compound, case, theory, remark, stable charge across the gap of Si [e]
near-interface O vacancy in SiO2/Si(001), "at a depth of 5.4 Å in amorphous SiO2 from interface 2, 2-fold coordinated by Si", HSE06, one site in one model; shallow levels aren't counted, 0.00